$\mathrm{Re_{Al}}$ in cubic ordered AlSb$_{0.125}$As$_{0.875}$ [F$\bar{4}$3m] (an ordered alloy, on the 16e site with 3 As + 1 Sb neighbours at a mean 2.49 Å) was studied in DD-RSH-CAM, where its nearest-neighbor Re-As distance (charge state -1) equals 2.51 Å and its magnitude of the Re displacement from its lattice site for defect charge -1 equals 0.40 Å.
Within r²SCAN+rVV10, $\mathrm{Re_{In}}$ in cubic ordered In$_{0.75}$Al$_{0.25}$As [P$\bar{4}$3m] (an ordered alloy) is found to have a nearest-neighbor Re-As distance (charge state +2) of 2.42 Å, a magnitude of the Re displacement from its lattice site for defect charge +2 of 0.02 Å, a nearest-neighbor Re-As distance (charge state +1) of 2.41 Å, a magnitude of the Re displacement from its lattice site for defect charge +1 of 0.02 Å, a nearest-neighbor Re-As distance (charge state 0) of 2.41 Å and a magnitude of the Re displacement from its lattice site for defect charge 0 of 0.01 Å.